Simulation summary

Within MS1, neutral Se on the Te site (site 5 of 6) in Zn7SeTe6 in R3m, #160 (42-atom host supercell, chemical potentials taken from the elemental phases) (remark: doubtful: it includes the strain energy of another functional's geometry) is found to have a formation enthalpy of -0.43 eV.